Computed values

Formula  Symmetry  Case  Theory  avg. 1NN radial relaxation around the defect (+ outward, − inward) [angstrom]  Maximum host-atom displacement Δr_max [angstrom]
orthorhombic ZnGaAlO4  Imma, no. 74  neutral zinc-on-aluminum antisite, 28-atom simulation cell  DFT (r2SCAN)  0.111  0.128
orthorhombic HfTiN  Cmmm, no. 65  neutral nitrogen vacancy (next to 2 Hf and 4 Ti), 24-atom simulation cell  DFT (r2SCAN)  0.046  0.100
rhombohedral K2HCl  R-3m, no. 166  neutral potassium vacancy, 28-atom simulation cell  DFT-PBE  0.256  0.372
monoclinic MgZn5S3Te3  Pm, no. 6  neutral zinc vacancy (site 5 of 5), 24-atom simulation cell  DFT (r2SCAN)  -0.136  0.201
hexagonal MoSeTe  P-6m2, no. 187  neutral selenium vacancy, 24-atom simulation cell  rev-vdW-DF2  -0.023  0.040
hexagonal MoRu  P-6m2, no. 187  neutral ruthenium-on-molybdenum antisite, 36-atom simulation cell  DFT-PBE  -0.020  0.022
hexagonal TaMoS2Se2  P-6m2, no. 187  neutral sulfur vacancy, 24-atom simulation cell  PBE+D3(BJ)  0.162  0.379
Mo4S3Se3Te2  Pm  neutral Te vacancy (site 1 of 2), 24-atom cell  r²SCAN+D3(BJ)  -0.073  0.095
tetragonal MgVPBr  P4/mmm, no. 123  neutral vanadium-on-magnesium antisite, 32-atom simulation cell  DFT-PBE  -0.076  0.096
hexagonal Au3Ag5  P-6m2, no. 187  neutral silver vacancy (site 1 of 3), 24-atom simulation cell  DFT-PBE  -0.036  0.041
tetragonal Sc2O2Se  I4/mmm, no. 139  neutral selenium vacancy, 45-atom simulation cell  DFT-PBE  -0.094  0.537
hexagonal ordered Mg0.625Hg0.375  P63/mcm, no. 193  neutral magnesium vacancy (5-fold site), 32-atom simulation cell  DFT (r2SCAN)  -0.103  0.199
Heusler LiPd2Ge  Fm-3m  neutral Pd-on-Ge antisite, 32-atom cell  DFT (r2SCAN)  0.122  0.122
trigonal ordered W0.5Mo0.5Al5  P312, no. 149  neutral aluminum vacancy (site 3 of 5), 36-atom simulation cell  DFT (r2SCAN)  -0.021  0.130
monoclinic ordered Ge1.5Si1.5N4  Pm, no. 6  neutral silicon vacancy (site 1 of 3), 28-atom simulation cell  DFT-PBE  0.053  0.241
trigonal Pb2SnS2Se  P3m1, no. 156  neutral tin vacancy, biaxially strained by +1% in the (0001) plane, cell of 24 atoms  DFT-PBE  0.069  0.276